First-principles data

Within r2SCAN+rVV10, a (0001)-oriented surface of Ni3Cu2Al [P-3m1] (film thickness 12.3 Å) is found to have a γ_surf of 2.42 J m-2. Within PBEsol, Mo_Nb (site 3 of 4) in Ta3Nb5P8 [Amm2] (site fraction 1/10) is found to have a substitutional energy of 0.69 eV. In_Ga (site 3 of 4) in Ga3PSb2 [R3] (site fraction 1/24) was studied in N12, where its calculated electronic gap between occupied and empty levels equals 0.000 eV. Within r2SCAN+D3(BJ), the (100) surface of Ag2CuSnSe4 [I-42m] (5.7 Å film) is found to have a γ_surf of 0.69 J m-2. Within LAK, a neutral S vacancy (next to 5 Sn and 1 Sr) in SrSnS2 [Pmn21] (32-atom cell, from the pure elements) (remark: doubtful: it includes the strain energy of another functional's geometry) is found to have an E_form of 2.65 eV. Zn_Co in Mg2CrCo3S8 [R-3m] (site fraction 1/6) was studied in HISS (remark: not the ground state; doubtful), where its calculated largest energy gap near the Fermi level equals 1.656 eV. Cu7Al6 [R-3m] was studied in PBEsol, where its ΔHf equals -0.16 eV atom⁻¹. A (10-11)-cut slab of Cr8Ru5 (≈8 Å thick, Cr → Fe substitution at the outermost Cr sites) was studied in PBEsol, where its mean density of states in a window of roughly ±0.2 eV centred on EF equals 1.313 states/eV per atom, its spin polarization P close to the Fermi level equals -2.09 % and its largest local spin magnetic moment μ_spin equals 2.485 μB.